DFT results

Crystal	Space group	System	Functional	Remark	Result
beta-sodium disulfide	-	(11-20) slab, 4.5 Å thick film	hybrid DFT (HSE06)	-	electron affinity 1.46 eV
η-Hf3N2	R-3m	(11-20) surface, 9.7 Å film	PET-MAD-S 1.6 (machine-learned potential)	-	surface energy 2.57 J/m2
In<sub>2</sub>SeS	Cm	neutral v<sub>In</sub> (site 1 of 6), 36-atom supercell, referenced to the pure elements	PBE+D3(BJ)	-	formation energy 2.50 eV
6R-CaSi2	R-3m	-	DFT (PBEsol)	-	density of states within about 0.4 eV of the Fermi level 0.195 states/eV per atom
CoNiAl<sub>2</sub>	P2<sub>1</sub>	(100) slab, 4.6 Å thick film	DFT (PBEsol)	-	work function 4.69 eV
CsCl-type TiZn	-	(110) slab, 6.6 Å thick film	PET-MAD-S 1.6 (machine-learned potential)	-	surface energy 2.05 J/m2
ScCrFeCoO<sub>6</sub>	R3	-	PET-OMat-S (machine-learned potential)	-	volume 10.3 Å³/atom
SiCO<sub>4</sub>	C222<sub>1</sub>	(110) slab, 4.4 Å thick film	DFT (PBE)	doubtful: it includes the strain energy of another functional's geometry	surface energy 0.52 J/m2
Cu<sub>3</sub>Sn	P6<sub>3</sub>/mmc	(0001) slab, 4.3 Å thick film	DFT (PBEsol)	-	work function 4.45 eV
rock salt lutetium monoselenide	Fm-3m	(110) slab, 8.0 Å thick film	PET-OMat-S (machine-learned potential)	-	surface energy 0.60 J/m2
ScTaNb2Re2	Imm2	-	PET-OMAD-S (machine-learned potential)	-	bulk modulus 195 GPa
NaBeAs	P6<sub>3</sub>/mmc	Cd<sub>Na</sub>, 25% Cd doping	DFT (PBEsol)	-	lattice constant a 3.811 Å; lattice constant c 8.802 Å; mean distance from the doped site to its 12 nearest neighbours 3.009 Å; change in volume per atom -0.781 %